First-principles data

compound  space group  case  theory  remark  specific surface energy [J/m²]  lab value
dysprosium copper silicide (DyCu2Si2)  #139  (100)-oriented surface, 5.9 Å thin film  GGA-PBEsol  -  1.78  -
Cd3Hg2STe4(11-20) surface  #160  6.8 Å thin film  LDA  doubtful: it includes the strain energy of another functional's geometry  0.31  -
intermetallic Fe3Pt(0001) surface  #166  3.4 Å thin film  MEAM (force field)  doubtful  2.50  -
intermetallic Ca4Mg3(10-10) surface  #148  8.6 Å thin film  r²SCAN  -  0.62  -
intermetallic VMoRu(100) surface  #129  7.5 Å thin film  r2SCAN+D3(BJ)  -  3.59  -
niobium (Nb)  #66  (001)-oriented surface, 7.2 Å thin film  PET-OMat-S (machine-learned potential)  -  1.82  Nb (Im-3m): mean surface energy 2.1 J/m² (high temperature, near melting point)
intermetallic LaTa2Fe3(110) surface  #123  10.7 Å thin film  GGA-PBEsol  -  2.00  -
zincblende beryllium polonide(110) surface  -  10.3 Å thin film  r²SCAN  -  0.35  -
C2Sn2Ta3Ti(11-20) surface  #156  8.0 Å thin film  PET-OMat-S (machine-learned potential)  -  1.91  -
BRbS2(11-20) surface  #167  7.9 Å thin film  r²SCAN  -  0.24  -
Cd4MgS3Te2(100) surface  #119  6.5 Å thin film  TM  doubtful: it includes the strain energy of another functional's geometry  0.42  -
intermetallic RhCu5(100) surface  #65  7.3 Å thin film  HSE  doubtful: it includes the strain energy of another functional's geometry  1.58  -
Co2Pd  P-62m  (10-10) surface, 7.8 Å film  CHGNet 0.3.0 (machine-learned potential)  -  1.23  -
intermetallic Pt7Au2(0001) surface  #162  20.6 Å thin film  PET-MAD-S 1.6 (machine-learned potential)  -  1.54  -
intermetallic Ti2Al3(100) surface  #139  8.3 Å thin film  GGA-PBEsol  -  1.67  -
YGaN2  P3m1  (11-20) surface, 5.3 Å film  HSE  -  1.02  -
SnNi2Se3  P-3m1  (0001) surface, 10.1 Å film  WC  doubtful: it includes the strain energy of another functional's geometry  0.36  -
GeSc2Te4(100) surface  #119  8.7 Å thin film  r²SCAN  -  0.30  -
Ti3Nb3GeSi2  P-62m  (10-10) surface, 5.9 Å film  HSE  doubtful: it includes the strain energy of another functional's geometry  2.84  -
Ti2TaMo3  P3m1  (11-20) surface, 4.5 Å film  r2SCAN+SOC  doubtful: it includes the strain energy of another functional's geometry  2.60  -
scandium zirconium cobalt silicide (ScZrCoSi2)  #12  (010)-oriented surface, 7.7 Å thin film  MACE-MPA-0 (machine-learned potential)  -  2.06  -
MgO5Si2(001) surface  #63  9.6 Å thin film  GGA-PBEsol  -  1.02  -
lanthanum copper oxide (LaCuO3)  #57  (010)-oriented surface, 12.6 Å thin film  r²SCAN  -  1.05  -
intermetallic Ti6Ru5Ir(001) surface  #71  12.9 Å thin film  HSE  doubtful: it includes the strain energy of another functional's geometry  2.85  -
intermetallic Ca2Rh(101) surface  #140  9.2 Å thin film  HSE  doubtful: it includes the strain energy of another functional's geometry  0.70  -
Rh4CoNi5  C2/m  (100) surface, 19.1 Å film  r²SCAN  -  2.33  -
intermetallic CoPdNi2(11-20) surface  #156  3.9 Å thin film  EAM (force field)  -  1.94  -
LaSc2Rh9  C2/m  (100) surface, 4.2 Å film  WC  doubtful: it includes the strain energy of another functional's geometry  2.22  -
Au5Ag  Cmmm  (100) surface, 12.4 Å film  HSE  doubtful: it includes the strain energy of another functional's geometry  0.95  -
intermetallic Ta4Mo(0001) surface  #166  14.1 Å thin film  r²SCAN  -  3.48  -
niobium vanadium carbide (NbV2C2)  #166  (11-20)-oriented surface, 6.0 Å thin film  HSE  doubtful: it includes the strain energy of another functional's geometry  3.44  -
intermetallic Pt3Cu4(11-20) surface  #160  5.3 Å thin film  r²SCAN  -  2.02  -